Computed values

According to r2SCAN+rVV10, a 2-atom Nb cluster on bare β-Si3N4(0001) (lowest heaped or upright form) (remark: an atom lies within the surface; the surface is metastable, as it has a lower form) has a shortest Nb-Nb distance within the cluster of 2.27 Å, a shortest distance to a surface N atom of 2.16 Å, a net Bader charge on the cluster of 2.50 e, a net Hirshfeld spin moment on the cluster of 0.5 μB and an adhesion energy against the free cluster frozen in this shape (positive if bound) of 10.01 eV.